Simulation summary

At the transition-state theory on optB88-vdW//r2SCAN+rVV10 (no better than guessing on published processes) level, the initial uptake of (cyclopentadienyl)tris(dimethylamido)hafnium after the inhibitor butanal (100 Pa; a layer with a one-molecule gap in each cell wherever it stays) on bare Ru(0001) versus amorphous HfO2 with 6.7 OH per nm² (precursor at 10 Pa) (remark: r2SCAN+rVV10 missed its lab check on sticking probabilities; first steps on ideal surfaces, not a film's selectivity; one patch of a glass that a learned potential made; this approach missed its lab check on selectivity; uptake on HfO2 is rough; uptake on Ru(0001) may be too high) shows a log10 of the uptake selectivity for Ru(0001) over HfO₂ (ratio of rates) at 150 °C of -3.6, a log10 of the uptake selectivity for Ru(0001) over HfO₂ (ratio of rates) at 250 °C of -5.0 and a log10 of the uptake selectivity for Ru(0001) over HfO₂ (ratio of rates) at 350 °C of -5.9.